According to r²SCAN+rVV10, RbMgAlSb$_2$ in C2/m has a theoretical min. direct gap (incl. SOC) of 1.04 eV.
According to r2SCAN, Cs$_3$BiV$_2$O$_8$ in P$\bar{3}$m1 has a theoretical min. direct gap (incl. SOC) of 3.31 eV.
At the r2SCAN level, BaSrCaWO$_6$ in P222 shows a theoretical min. direct gap (incl. SOC) of 3.31 eV.
At the r²SCAN+rVV10 level, BaAg$_2$SiTeSe$_3$ in Cm shows a theoretical min. direct gap (incl. SOC) of 1.06 eV.
Measurements on SnWO4 (β, P213) find a band gap of 2.7 eV (approximate). According to r2SCAN, SnWO$_4$ in P2/c has a theoretical min. direct gap (incl. SOC) of 2.40 eV.
At the r2SCAN level, TlSrIO$_6$ in P$\bar{3}$1c shows a theoretical min. direct gap (incl. SOC) of 2.22 eV.
At the r2SCAN level, Ca$_3$TeO$_6$ in R$\bar{3}$ shows a theoretical min. direct gap (incl. SOC) of 4.13 eV.
At the r²SCAN+rVV10 level, AsTeCl in P3m1 shows a theoretical min. direct gap (incl. SOC) of 1.19 eV.